* β-W, titanium at a substitutional site (14-fold site), 3.12% Ti: DFT (r2SCAN) a 5.052 Å, ⟨d⟩ from the doped site to its 14 NNs 2.934 Å, change in average atomic volume -0.057 %
* YPt4Ge (Pmma, no. 51): DFT (r2SCAN) a 7.554 Å, length of lattice vector b 3.985 Å, c 6.906 Å, density 15.05 g/cm³, nearest-neighbor distance averaged over all atoms 2.607 Å, shortest interatomic distance 2.444 Å